Simulation summary

compound; space group; system; method; remark; electron effective mass m* [mₑ]
TlInF₂; Amm2; -; DFT-PBEsol; -; 0.43
ZnSnSSe; P63mc; -1% biaxial strain in the (0001) plane; r2SCAN+rVV10; -; 0.44
Ca3PSb; Pmmn; -; GLLB-SC; -; 0.46
alpha-cristobalite germanium dioxide; P4₁2₁2; -; DFT (LDA); -; 0.44
InGaSTe; Ima2; at 4.5 GPa; hybrid DFT (HSE06); doubtful: the gap is so narrow that the bands may be inverted; 0.29
NS₃F; Pc; -; rev-vdW-DF2; -; 1.09
ScBiGa2O6; P-3; -; DFT-PBEsol; -; 1.01
PbH₃Cl; Cmc2₁; -; r2SCAN+rVV10; -; 0.45
C11H15AgCl2N2O2; P1; -; HSE06+D3(BJ); doubtful; 5.23
MgAl₂ZrO₆; P-3m1; -; DFT (r2SCAN); doubtful; 5.06
Ba4Ca2SnGeTe8; C2/m; +3% shear strain between [001] and [010]; DFT (LDA); doubtful; 0.26
Ac2SH4; R-3m; -; DFT (r2SCAN); doubtful; 0.70
ordered Cd₀.₂₅Zn₀.₇₅O; P-4m2; -; DFT-PBEsol; -; 0.08
Na2AlH5; P4/mmm; -; hybrid DFT (HSE06); -; 0.44
KRb3Na2Ir2Br12; Cm; -; DFT (r2SCAN); doubtful; 1.01
C₁₈H₁₀Cl₂O₂S₂; P-1; -1.2% uniaxial strain along [100]; HISS; doubtful; 5.16
vacancy-ordered double perovskite Cs2PtCl6; Fm-3m; +1.6% uniaxial strain along [110], other dimensions held; WC; doubtful; 0.88
nitrogen; C2/c; at 6 GPa; r2SCAN+D3(BJ); -; 1.27
Cd₂SeO; P-4m2; -; DFT (r2SCAN); -; 0.07
Sn₂MgO₃; Pmn2₁; -; DFT (r2SCAN); -; 0.46
YAuOS; Cmme; +2% biaxial strain in the (001) plane; DFT (r2SCAN); -; 0.82
CaPdO₃; P6₃/mmc; -; r2SCAN-L; -; 0.95
ordered SnSe₀.₅Te₀.₅; -; two-dimensional structure, +2.4% biaxial strain in its plane; DFT-PBEsol; -; 0.12
BeZn₃S₄; P-43m; -; DFT (r2SCAN); -; 0.25